Calculated properties

PBEsol run on tetragonal CaLiSeF (P4/nmm), on the lattice of SrLiSeF finished: bulk modulus K = 34 GPa
PBEsol run on La6CoSn2 (P-62m) finished: bulk modulus K = 50 GPa